Relaxed structures from a DFT study of these cases:
- an O vacancy with added 2 H near the interface of orthorhombic Hf0.5Zr0.5O2(100) on amorphous SiO2
- an O vacancy near the interface of orthorhombic Hf0.5Zr0.5O2(100) on amorphous SiO2

They can include metastable forms and reference structures, such as a clean host or a free molecule. Learned potentials proposed many of the starting structures, and made any amorphous part.

A periodic cell (H2Hf25O173Si37Zr25, charge +4), relaxed in HSE06:
262
Lattice="11.3069 0 0 0.0483 11.343 0 0 0 25.8547" pbc="T T T"
O 11.184 10.264 0.035
O 2.867 5.992 0.129
O 6.751 1.046 0.184
O 4.956 7.646 0.19
O 9.311 1.862 0.281
O 0.328 6.745 0.295
O 7.269 8.825 0.253
O 4.89 4.087 0.445
O 2.445 10.902 0.353
Zr 2.45 1.808 0.909
Zr 9.125 4.087 0.913
Hf 1.085 4.935 0.873
Hf 3.552 9.255 0.965
Zr 11.3 8.575 1.133
Zr 4.652 5.842 1.215
Zr 6.842 10.664 1.25
Hf 10.477 0.586 1.411
Hf 5.944 2.746 1.366
Hf 8.238 7.365 1.367
O 4.268 1.577 1.795
O 10.923 3.688 1.837
O 8.8 10.722 1.768
O 6.587 6.168 1.864
O 1.862 8.434 1.869
O 7.722 3.303 2.444
O 2.049 3.388 2.448
O 5.359 10.091 2.421
O 0.945 1.075 2.455
O 9.931 7.905 2.523
O 8.903 5.585 2.573
O 4.181 7.918 2.615
O 3.297 5.567 2.658
O 11.057 10.2 2.661
O 6.522 1.002 2.773
O 0.749 6.114 2.924
O 7.511 8.653 2.965
O 3.043 10.734 3.043
O 9.82 1.602 3.128
O 5.34 3.944 3.069
Zr 2.45 7.293 3.529
Zr 4.618 0.491 3.58
Zr 0.291 2.829 3.568
Zr 7.062 5.084 3.609
Zr 9.277 9.67 3.655
Hf 5.658 8.58 3.92
Hf 1.282 10.865 3.924
Hf 7.981 1.797 4.015
Hf 3.459 4.04 3.983
Hf 10.331 6.276 3.951
O 3.527 1.951 4.501
O 10.381 4.222 4.538
O 5.863 6.526 4.483
O 1.309 8.769 4.481
O 8.183 11.095 4.598
O 0.545 1.254 5.025
O 9.612 8.06 5.019
O 5.097 10.339 5.044
O 7.348 3.544 5.095
O 2.788 5.795 5.109
O 1.707 3.522 5.246
O 8.494 5.802 5.183
O 3.978 8.077 5.244
O 10.737 10.338 5.215
O 6.245 1.28 5.383
O 4.707 4.245 5.735
O 0.213 6.493 5.704
O 6.999 8.824 5.662
O 2.461 11.059 5.743
O 9.219 2.021 5.823
Zr 9.164 4.087 6.237
Zr 4.587 6.336 6.225
Zr 0.166 8.58 6.158
Zr 2.341 1.767 6.251
Zr 6.89 10.863 6.261
Hf 10.421 0.565 6.48
Hf 8.129 7.379 6.488
Hf 5.888 2.884 6.635
Hf 1.421 5.121 6.614
Hf 3.685 9.661 6.571
O 6.437 6.226 7.097
O 1.968 8.518 7.126
O 4.169 1.745 7.204
O 10.967 3.968 7.233
O 8.683 10.857 7.3
O 0.772 1.183 7.625
O 9.946 7.914 7.581
O 3.186 5.676 7.705
O 11.126 10.183 7.719
O 5.425 10.252 7.679
O 7.681 3.458 7.773
O 8.798 5.701 7.811
O 2.063 3.402 7.946
O 4.301 7.997 7.87
O 6.557 1.175 8.059
O 0.807 6.246 8.345
O 7.548 8.518 8.295
O 3.063 10.851 8.376
O 9.713 1.63 8.542
O 5.313 3.96 8.453
Zr 9.351 9.511 8.672
Zr 4.735 0.652 8.927
Zr 6.951 5.302 8.868
Zr 2.52 7.452 8.854
Zr 0.313 2.962 8.951
H 10.082 0.955 9.125
Hf 10.271 6.332 9.137
Hf 1.23 10.857 9.109
Hf 3.49 4.085 9.347
Hf 5.71 8.733 9.259
Hf 7.79 2.167 9.377
O 1.158 8.828 9.629
O 5.738 6.662 9.707
O 10.313 4.328 9.829
O 3.59 1.988 10.028
O 0.559 1.24 10.151
O 9.655 8.105 10.175
O 10.465 10.523 10.215
O 2.769 5.859 10.265
O 5.156 10.496 10.29
O 8.454 5.973 10.386
O 7.271 3.803 10.47
O 3.889 8.239 10.543
O 1.634 3.569 10.6
O 6.325 1.415 10.65
O 7.097 9.052 10.892
O 0.03 6.566 11.005
O 9.146 2.2 11.083
O 4.694 4.362 11.09
O 2.182 10.879 11.132
Zr 4.452 6.464 11.449
Zr 0.112 8.676 11.39
Zr 2.205 1.598 11.524
Zr 9.071 4.3 11.521
Hf 10.171 0.515 11.707
Hf 8.266 7.571 11.689
Zr 6.547 10.949 11.791
Hf 1.277 5.309 11.875
O 8.436 11.169 12.109
Hf 5.899 3.09 12.188
O 6.421 6.614 12.159
O 1.767 8.262 12.259
Hf 3.268 9.55 12.35
O 10.891 4.016 12.5
O 0.372 1.551 12.682
O 9.825 8.24 12.818
O 3.029 5.903 12.851
O 10.909 10.359 12.942
O 3.443 1.029 12.976
O 8.768 5.882 12.964
O 6.028 1.275 13.176
O 7.438 3.899 13.245
O 4.599 7.832 13.209
O 5.083 10.421 13.2
O 1.937 3.385 13.275
Si 0.337 2.961 13.465
O 4.551 3.47 13.613
Si 6.073 7.348 13.596
O 7.202 8.539 13.553
O 0.818 5.885 13.773
Si 4.719 0.56 13.873
Si 10.313 9.264 14.005
Si 7.847 5.236 14.164
O 2.596 9.912 14.165
H 7.777 8.886 14.287
Si 3.185 3.579 14.439
Si 2.281 6.184 14.352
O 6.56 6.186 14.615
O 0.256 8.719 14.807
O 11.031 2.76 14.879
O 9.069 9.476 15.054
O 2.928 4.969 15.197
O 2.515 7.514 15.2
Si 1.817 8.975 15.218
O 4.692 0.704 15.474
O 2.841 2.404 15.483
O 8.713 5.028 15.481
O 0.312 0.332 15.938
Si 11.034 1.811 16.2
Si 4.043 1.879 16.442
O 9.514 7.354 16.465
O 9.475 1.636 16.552
O 5.017 3.177 16.57
Si 9.16 8.919 16.655
O 1.711 9.602 16.704
Si 9.413 5.767 16.773
O 10.807 5.019 17.075
Si 0.48 10.564 17.142
O 0.541 2.647 17.301
O 7.459 3.057 17.343
O 10.376 9.748 17.299
O 7.723 9.12 17.39
Si 6.011 3.576 17.798
O 3.592 1.429 17.918
Si 8.686 2.171 17.861
Si 11.086 3.807 18.14
O 8.601 5.555 18.119
O 6.074 5.149 18.183
O 0.681 0.057 18.49
O 8.143 0.898 18.662
O 9.729 3.094 18.694
Si 7.032 8.898 18.895
Si 7.316 5.8 19.038
O 5.527 2.718 19.068
O 5.425 9.027 19.164
O 0.687 4.293 19.344
O 7.312 7.375 19.291
Si 4.21 1.843 19.388
O 1.265 6.87 19.66
O 7.754 9.951 19.87
Si 8.437 0.035 19.991
O 0.596 9.362 19.952
Si 0.286 10.927 19.98
O 4.659 0.511 20.146
O 10.041 11.152 20.195
O 3.27 2.659 20.431
O 7.466 5.05 20.448
Si 1.165 5.417 20.366
O 3.074 8.678 20.421
Si 1.532 8.211 20.529
Si 4.673 8.761 20.6
O 2.629 5.106 20.937
O 1.006 0.397 21.121
O 7.942 0.888 21.239
O 5.078 4.354 21.224
O 5.205 7.417 21.336
Si 3.564 3.916 21.44
O 0.169 5.504 21.643
Si 4.676 0.126 21.722
Si 6.58 4.597 21.718
O 5.058 9.903 21.686
O 1 7.95 22.046
O 7.201 3.236 22.297
O 3.26 0.372 22.404
Si 7.215 1.639 22.426
Si 1.69 0.613 22.546
O 5.733 1.019 22.555
Si 0.421 6.623 22.785
O 6.5 5.751 22.857
Si 5.478 7.005 22.872
O 3.363 3.675 23.039
O 1.399 2.087 23.154
O 4.099 6.683 23.647
O 10.379 6.744 23.663
O 6.193 8.208 23.724
O 1.206 10.892 23.664
O 8.075 1.361 23.783
O 1.591 6.229 23.824
Si 2.511 2.818 24.103
Si 2.816 6.923 24.616
O 3.324 1.722 24.966
Si 10.182 6.415 25.238
O 2.648 8.447 25.15
Si 5.906 8.668 25.216
Si 1.133 11.088 25.238
Si 7.934 1.876 25.27
O 1.874 3.543 25.476
O 10.677 4.76 25.503
O 5.23 10.085 25.634
O 7.445 3.374 25.662
O 0.603 1.208 25.794
O 8.647 5.867 25.818
O 9.682 7.961 25.841

A periodic cell (H2Hf25O173Si37Zr25, charge +4), relaxed in HSE06:
262
Lattice="11.3069 0 0 0.0483 11.343 0 0 0 25.8547" pbc="T T T"
O 9.684 7.942 -0.001
O 11.201 10.243 0.043
O 2.87 5.98 0.134
O 6.753 1.026 0.18
O 4.956 7.628 0.196
O 9.312 1.845 0.309
O 0.333 6.728 0.311
O 7.268 8.806 0.266
O 2.455 10.89 0.376
O 4.877 4.065 0.468
Zr 2.454 1.789 0.921
Zr 9.135 4.07 0.931
Hf 1.09 4.919 0.896
Hf 3.549 9.233 0.984
Zr 11.298 8.556 1.147
Zr 4.646 5.828 1.228
Zr 6.841 10.652 1.263
Hf 10.481 0.556 1.425
Hf 5.942 2.725 1.377
Hf 8.236 7.34 1.374
O 4.269 1.548 1.816
O 8.8 10.688 1.778
O 10.931 3.665 1.857
O 6.587 6.134 1.873
O 1.857 8.423 1.895
O 0.946 1.038 2.474
O 7.723 3.28 2.462
O 2.05 3.352 2.466
O 9.929 7.876 2.534
O 5.371 10.07 2.456
O 8.908 5.555 2.575
O 4.181 7.889 2.62
O 3.293 5.542 2.671
O 11.048 10.172 2.682
O 6.534 0.975 2.759
O 0.749 6.088 2.939
O 7.508 8.608 2.983
O 9.819 1.571 3.141
O 5.336 3.904 3.092
O 3.046 10.699 3.087
Zr 4.633 0.471 3.598
Zr 0.292 2.783 3.587
Zr 7.063 5.049 3.615
Zr 2.445 7.276 3.551
Zr 9.269 9.629 3.668
Hf 5.651 8.55 3.938
Hf 7.979 1.77 4.017
Hf 3.45 4.004 3.991
Hf 10.331 6.239 3.962
Hf 1.279 10.818 3.95
O 3.511 1.906 4.524
O 5.852 6.492 4.49
O 1.276 8.726 4.514
O 10.382 4.178 4.554
O 8.164 11.062 4.607
O 9.601 8.015 5.025
O 0.529 1.205 5.053
O 7.339 3.501 5.109
O 2.769 5.758 5.117
O 5.075 10.307 5.088
O 8.486 5.748 5.165
O 3.952 8.041 5.24
O 10.709 10.291 5.247
O 6.191 1.253 5.324
O 1.699 3.477 5.259
O 0.189 6.449 5.734
O 6.983 8.795 5.67
O 9.194 1.959 5.847
O 4.666 4.191 5.754
O 2.437 11.01 5.78
Zr 9.15 4.039 6.242
Zr 4.577 6.284 6.22
Zr 0.116 8.547 6.211
Zr 6.871 10.857 6.244
Zr 2.349 1.721 6.271
Hf 10.407 0.507 6.516
Hf 8.113 7.326 6.472
Hf 5.878 2.828 6.643
Hf 1.408 5.073 6.613
Hf 3.671 9.621 6.587
O 6.429 6.108 7.073
O 1.949 8.5 7.147
O 10.965 3.901 7.248
O 4.158 1.658 7.265
O 8.618 10.787 7.338
O 0.782 1.128 7.646
O 9.886 7.89 7.601
O 3.173 5.63 7.711
O 7.673 3.413 7.787
O 8.811 5.629 7.779
O 4.307 7.942 7.83
O 5.46 10.192 7.758
O 11.051 10.151 7.785
O 6.534 1.18 7.943
O 2.064 3.349 7.964
O 0.796 6.202 8.339
O 7.487 8.307 8.256
O 3.085 10.773 8.415
O 5.305 3.912 8.472
O 9.725 1.554 8.55
Zr 6.952 5.236 8.848
Zr 2.506 7.397 8.845
Zr 9.17 9.451 8.766
Zr 4.813 0.543 8.973
Zr 0.304 2.898 8.952
H 10.062 0.858 9.134
Hf 10.264 6.273 9.112
Hf 1.226 10.797 9.092
Hf 5.678 8.645 9.232
Hf 3.493 4.024 9.347
Hf 7.815 2.067 9.366
O 1.148 8.798 9.635
O 5.715 6.604 9.676
O 10.285 4.255 9.834
O 3.698 1.931 10.062
O 0.528 1.173 10.168
O 9.729 8.007 10.161
O 2.749 5.785 10.273
O 8.422 5.912 10.349
O 10.322 10.501 10.286
O 6.588 0.887 10.405
O 3.834 8.134 10.435
O 7.233 3.658 10.539
O 7.48 9.304 10.531
O 5.043 10.281 10.51
O 1.647 3.489 10.609
O 0.059 6.497 10.995
O 9.153 2.108 11.108
O 4.668 4.349 11.136
O 2.191 10.874 11.105
Zr 4.421 6.441 11.436
Zr 0.145 8.607 11.401
Zr 2.233 1.563 11.488
Zr 9.055 4.269 11.503
Hf 8.302 7.605 11.63
Hf 10.251 0.519 11.747
Zr 6.595 10.729 11.846
Hf 1.298 5.273 11.896
O 6.421 6.649 12.063
O 1.83 8.233 12.216
Hf 3.323 9.549 12.273
Hf 5.848 3.282 12.389
O 10.879 3.996 12.494
O 0.424 1.545 12.692
O 8.484 11.33 12.673
O 9.831 8.244 12.807
O 3.06 5.887 12.893
O 8.822 5.925 12.881
O 10.961 10.333 12.935
O 3.409 1.135 13.005
O 5.978 1.355 12.983
O 7.138 8.822 13.031
O 4.6 7.926 13.07
O 5.068 10.498 13.232
O 1.901 3.442 13.348
O 7.376 4.083 13.37
Si 6.142 7.605 13.4
Si 0.323 2.958 13.475
H 8.516 11.033 13.597
O 0.814 5.961 13.743
Si 4.721 0.658 13.82
O 4.511 3.573 13.77
Si 10.342 9.25 14.007
O 2.596 9.957 14.071
Si 7.89 5.463 14.154
Si 2.269 6.237 14.357
Si 3.101 3.64 14.543
O 6.721 6.58 14.526
O 0.301 8.683 14.771
O 10.952 2.749 14.858
O 9.161 9.623 15.051
O 2.585 7.579 15.151
Si 1.853 9.025 15.152
O 2.812 5.026 15.282
O 4.777 0.848 15.416
O 8.72 5.198 15.477
O 2.815 2.432 15.557
O 0.324 0.387 15.947
Si 11.001 1.842 16.211
Si 4.082 1.941 16.449
O 9.543 7.473 16.474
O 9.451 1.643 16.588
O 4.995 3.282 16.588
Si 9.179 9.042 16.635
O 1.751 9.66 16.635
Si 9.432 5.894 16.783
O 10.811 5.108 17.064
Si 0.532 10.605 17.132
O 0.508 2.713 17.281
O 7.456 3.15 17.303
O 10.418 9.819 17.318
O 7.749 9.232 17.393
Si 6.017 3.673 17.794
O 3.683 1.436 17.919
Si 8.657 2.251 17.865
Si 11.072 3.885 18.122
O 8.621 5.652 18.125
O 6.089 5.245 18.176
O 0.808 0.055 18.492
O 8.065 1.023 18.698
O 9.71 3.182 18.675
Si 7.05 8.985 18.89
Si 7.33 5.889 19.04
O 5.556 2.809 19.069
O 5.439 9.094 19.172
O 0.688 4.348 19.324
O 7.333 7.463 19.295
Si 4.271 1.887 19.391
O 1.293 6.91 19.677
O 7.771 10.033 19.874
Si 8.45 0.119 19.978
O 0.561 9.386 20
Si 0.314 10.963 19.962
O 10.07 11.269 20.06
O 4.75 0.574 20.16
O 3.297 2.681 20.421
O 7.461 5.118 20.441
Si 1.174 5.452 20.366
O 3.072 8.746 20.429
Si 1.536 8.252 20.553
Si 4.677 8.813 20.602
O 2.627 5.114 20.949
O 0.999 0.411 21.142
O 5.081 4.383 21.242
O 8.015 0.921 21.281
O 5.193 7.458 21.334
Si 3.571 3.929 21.449
O 0.168 5.533 21.636
Si 4.713 0.173 21.732
Si 6.589 4.638 21.713
O 5.069 9.945 21.696
O 1.021 7.965 22.073
O 7.227 3.277 22.279
O 3.282 0.428 22.382
Si 7.251 1.682 22.437
Si 1.707 0.625 22.555
O 5.773 1.052 22.576
Si 0.428 6.632 22.793
O 6.504 5.79 22.853
Si 5.47 7.034 22.867
O 3.367 3.672 23.047
O 1.399 2.09 23.176
O 4.094 6.695 23.644
O 10.387 6.736 23.676
O 6.178 8.234 23.729
O 1.253 10.889 23.675
O 8.106 1.407 23.795
O 1.593 6.221 23.832
Si 2.519 2.817 24.118
Si 2.817 6.916 24.624
O 3.331 1.715 24.978
Si 10.188 6.398 25.25
O 2.642 8.437 25.172
Si 5.903 8.659 25.231
Si 1.15 11.072 25.25
Si 7.94 1.87 25.293
O 1.882 3.533 25.496
O 10.685 4.744 25.521
O 7.444 3.364 25.693
O 5.226 10.073 25.666
O 0.609 1.188 25.809
O 8.653 5.847 25.825

A periodic cell (H2Hf25O173Si37Zr25, charge +3, net moment 1 μB), relaxed in HSE06:
262
Lattice="11.3069 0 0 0.0483 11.343 0 0 0 25.8547" pbc="T T T"
O 11.191 10.258 0.037
O 2.871 5.992 0.139
O 6.749 1.051 0.176
O 4.956 7.644 0.205
O 9.312 1.869 0.279
O 0.332 6.751 0.303
O 7.269 8.829 0.252
O 4.894 4.101 0.429
O 2.448 10.907 0.357
Zr 2.44 1.812 0.917
Zr 9.122 4.096 0.921
Hf 1.089 4.941 0.889
Hf 3.556 9.268 0.995
Zr 4.652 5.839 1.241
Zr 11.299 8.578 1.15
Zr 6.841 10.672 1.251
Hf 10.474 0.588 1.413
Hf 5.936 2.756 1.36
Hf 8.236 7.373 1.375
O 4.262 1.587 1.785
O 10.919 3.695 1.835
O 8.798 10.726 1.756
O 6.589 6.178 1.865
O 1.86 8.444 1.876
O 0.942 1.079 2.447
O 7.713 3.311 2.438
O 2.039 3.395 2.44
O 5.351 10.089 2.41
O 9.924 7.911 2.531
O 8.899 5.592 2.578
O 4.172 7.92 2.631
O 3.27 5.574 2.659
O 11.047 10.208 2.666
O 6.509 1.011 2.759
O 0.737 6.126 2.931
O 5.327 3.977 3.044
O 7.505 8.66 2.963
O 3.039 10.734 3.028
O 9.814 1.609 3.117
Zr 4.614 0.496 3.582
Zr 0.282 2.837 3.575
Zr 7.062 5.095 3.62
Zr 2.438 7.303 3.554
Zr 9.271 9.676 3.668
Hf 5.657 8.583 3.929
Hf 1.28 10.863 3.93
Hf 7.974 1.802 4.011
Hf 3.452 4.053 3.991
Hf 10.322 6.285 3.969
O 3.525 1.964 4.479
O 10.373 4.231 4.532
O 5.855 6.528 4.479
O 1.293 8.774 4.493
O 8.156 11.098 4.561
O 0.541 1.259 5.008
O 9.601 8.074 5.028
O 5.089 10.34 5.029
O 7.338 3.55 5.084
O 2.779 5.803 5.112
O 1.701 3.532 5.238
O 8.488 5.815 5.197
O 10.74 10.346 5.226
O 3.975 8.075 5.254
O 6.234 1.286 5.365
O 4.706 4.253 5.726
O 0.199 6.51 5.713
O 6.99 8.825 5.662
O 2.469 11.07 5.724
O 9.215 2.027 5.801
Zr 2.335 1.776 6.249
Zr 4.591 6.337 6.24
Zr 0.133 8.596 6.197
Zr 9.147 4.092 6.253
Zr 6.878 10.87 6.263
Hf 10.421 0.583 6.485
Hf 8.133 7.404 6.522
Hf 5.888 2.881 6.641
Hf 1.408 5.131 6.619
Hf 3.674 9.666 6.575
O 6.438 6.238 7.108
O 1.951 8.541 7.128
O 4.153 1.757 7.19
O 10.962 3.973 7.215
O 8.695 10.861 7.214
O 0.791 1.187 7.601
O 9.911 7.962 7.608
O 3.175 5.684 7.698
O 5.41 10.255 7.659
O 7.681 3.435 7.762
O 8.795 5.704 7.818
O 11.086 10.218 7.766
O 2.054 3.421 7.938
O 4.291 8.004 7.88
O 6.519 1.18 8.026
O 0.791 6.264 8.338
O 7.532 8.559 8.308
O 5.298 3.971 8.438
O 3.058 10.852 8.363
O 9.749 1.674 8.507
Zr 9.286 9.625 8.745
Zr 4.719 0.649 8.926
Zr 0.308 2.975 8.948
Zr 6.952 5.273 8.878
Zr 2.514 7.456 8.86
H 10.07 0.998 9.117
Hf 10.254 6.378 9.14
Hf 1.227 10.858 9.117
Hf 3.483 4.087 9.345
Hf 5.711 8.741 9.267
Hf 7.791 2.067 9.388
O 1.181 8.823 9.633
O 5.741 6.656 9.708
O 10.324 4.347 9.827
O 3.559 1.994 10.005
O 0.576 1.251 10.117
O 9.632 8.132 10.185
O 2.764 5.864 10.26
O 5.154 10.496 10.265
O 10.55 10.473 10.291
O 8.446 5.977 10.385
O 7.281 3.776 10.46
O 1.628 3.58 10.601
O 3.896 8.24 10.556
O 6.246 1.462 10.657
O 7.069 9.023 10.942
O 11.329 6.58 11
O 9.137 2.204 11.115
O 4.691 4.363 11.075
O 2.203 10.883 11.118
Zr 4.458 6.461 11.448
Zr 0.116 8.692 11.396
Zr 2.189 1.594 11.514
Zr 9.066 4.291 11.503
Hf 10.087 0.484 11.726
Hf 8.268 7.564 11.708
Zr 6.617 10.982 11.737
Hf 1.259 5.313 11.864
Hf 5.901 3.092 12.168
O 6.423 6.576 12.172
O 1.78 8.272 12.261
Hf 3.29 9.554 12.326
O 8.443 11.134 12.373
O 10.883 4.019 12.503
O 0.33 1.538 12.648
O 3.02 5.888 12.84
O 9.836 8.236 12.831
O 3.448 1.02 12.959
O 8.773 5.871 12.968
O 10.95 10.35 12.954
O 5.116 10.423 13.136
O 6.045 1.286 13.162
O 7.448 3.88 13.245
O 4.606 7.806 13.223
O 1.921 3.354 13.267
Si 0.317 2.939 13.444
O 4.539 3.465 13.596
Si 6.075 7.31 13.608
O 7.219 8.48 13.586
Si 4.741 0.548 13.83
O 0.812 5.886 13.768
Si 10.332 9.267 14.007
Si 7.852 5.213 14.159
O 2.636 9.899 14.163
Si 2.28 6.172 14.339
H 7.779 8.857 14.309
Si 3.174 3.561 14.418
O 6.554 6.141 14.627
O 0.273 8.719 14.821
O 11.036 2.736 14.873
O 9.095 9.474 15.071
O 2.911 4.947 15.184
O 2.523 7.495 15.197
Si 1.842 8.965 15.203
O 4.708 0.688 15.439
O 2.849 2.389 15.476
O 8.724 5.017 15.48
O 0.332 0.318 15.944
Si 11.046 1.795 16.195
Si 4.063 1.858 16.41
O 9.53 7.344 16.477
O 9.489 1.61 16.561
O 5.035 3.159 16.552
Si 9.188 8.914 16.658
O 1.744 9.591 16.697
Si 9.422 5.756 16.767
O 10.813 5.006 17.076
Si 0.513 10.546 17.139
O 0.546 2.634 17.303
O 7.474 3.051 17.333
O 10.408 9.732 17.315
O 7.751 9.118 17.401
Si 6.022 3.565 17.778
O 3.621 1.411 17.895
Si 8.692 2.158 17.858
Si 11.089 3.794 18.139
O 8.612 5.545 18.118
O 6.083 5.139 18.167
O 0.727 0.034 18.491
O 8.127 0.897 18.666
O 9.733 3.079 18.695
Si 7.049 8.892 18.896
Si 7.322 5.79 19.027
O 5.538 2.716 19.055
O 5.441 9.025 19.168
O 7.315 7.365 19.286
Si 4.222 1.835 19.366
O 0.679 4.286 19.351
O 1.266 6.863 19.665
O 7.769 9.941 19.879
Si 8.445 0.032 19.988
O 0.592 9.352 19.97
Si 0.301 10.921 19.974
O 4.672 0.509 20.137
O 10.054 11.163 20.16
O 3.278 2.651 20.407
O 7.464 5.045 20.44
Si 1.165 5.41 20.37
O 3.08 8.672 20.411
Si 1.539 8.204 20.533
Si 4.679 8.759 20.6
O 2.633 5.094 20.927
O 1.003 0.391 21.127
O 7.963 0.875 21.248
O 5.079 4.342 21.22
O 5.207 7.417 21.342
Si 3.565 3.901 21.431
Si 4.68 0.129 21.715
Si 6.58 4.592 21.712
O 0.179 5.5 21.655
O 5.055 9.904 21.684
O 1.018 7.942 22.052
O 7.21 3.231 22.282
O 3.263 0.384 22.391
Si 7.225 1.635 22.425
O 5.741 1.018 22.545
Si 1.692 0.613 22.55
Si 0.433 6.62 22.797
O 6.5 5.745 22.85
Si 5.478 7.001 22.88
O 3.358 3.66 23.027
O 1.392 2.088 23.151
O 4.1 6.677 23.652
O 10.388 6.749 23.669
O 6.191 8.201 23.734
O 1.219 10.888 23.667
O 8.08 1.366 23.784
O 1.602 6.229 23.834
Si 2.504 2.818 24.106
Si 2.824 6.928 24.634
O 3.315 1.721 24.963
Si 10.187 6.421 25.248
O 2.659 8.452 25.159
Si 5.9 8.665 25.227
Si 1.138 11.085 25.244
Si 7.935 1.883 25.273
O 1.869 3.549 25.474
O 10.679 4.769 25.508
O 5.227 10.086 25.631
O 7.447 3.382 25.656
O 0.6 1.206 25.786
O 8.648 5.873 25.82
O 9.685 7.965 25.846
